At the DFT-PBE level, Hg3S2Se [Cm] shows a formation enthalpy of -0.14 eV/atom.
According to rev-vdW-DF2, NbSi3C2Ge2 [P3m1] has a formation enthalpy of 0.18 eV/atom.